DFT results

At the DFT (LDA) level, AgAu4Sn [F-43m] (remark: without LO-TO splitting) shows a highest-frequency Γ mode without LO–TO splitting of 252 cm-1. At the GW (G0W0@r2SCAN) level, Ga2AlP2Bi [I-4m2] (on the lattice of Ga2AlP2Sb) shows a calculated Eg (direct) of 0.798 eV. According to r2SCAN+D3(BJ), O [Cmcm] (under 6 GPa) has an atomic volume of 10 A^3/atom. At the HSE06+D3 level, TeSe2 [C2] (remark: without LO-TO splitting) shows a highest-frequency Γ mode without LO–TO splitting of 237 cm-1. According to MACE-MPA-0 (machine-learned potential), TaZn2Sb [I-4m2] has an atomic volume of 17 A^3/atom. At the PET-MAD-S 1.6 (machine-learned potential) level, ordered TiGa0.5Al1.5 [R-3m] (remark: without LO-TO splitting) shows a highest-frequency Γ mode without LO–TO splitting of 554 cm-1. According to DFT-PBEsol, CuCdVO4 [Cmcm] has a formation energy from the elements of -1.6 eV/atom. At the DFT-PBEsol level, Cu3TaS3Se [R3m] shows a c13 of 31.30 GPa, a c33 of 73.49 GPa, a c44 of 35.52 GPa, a νH of 0.242, a polycrystalline longitudinal elastic wave velocity vl of 3.819 km/s and an isotropic aggregate VS of 2.227 km/s. At the DFT-PBEsol level, RuNi3Al4 [Im-3m] shows a density of states N(E) averaged over approximately EF ± 0.2 eV of 0.496 states/eV per atom, an isotropic shear modulus μ (Hill approximation) of 76.70 GPa, an isotropic Young's modulus in the Voigt–Reuss–Hill (VRH) scheme of 202.2 GPa, a c11 of 229.6 GPa, a c12 of 163.2 GPa and a c44 of 133.0 GPa. According to DFT-HSE06, Cd3Sn3Bi2AsSb3 [Cm] has a formation energy from the elements of 0.0 eV/atom. At the HSE12s level, IrSi [P21/c] shows a density of states N(E) averaged over approximately EF ± 0.2 eV of 0.031 states/eV per atom. At the HSE06+D3(BJ) level, TaMo3Se7Te [P3m1] (under 4.5 GPa) shows an atomic volume of 19 A^3/atom.